{"compound": "Ge4 P4 Ru1", "space_group": "P1", "method": "r²SCAN", "mean atomic volume [A^3/atom]": 18.1}
{"compound": "Au1 Hf2 N1 V1", "space_group": "P4/mmm", "method": "r²SCAN", "Fermi-level density of states [per eV per atom]": 0.31}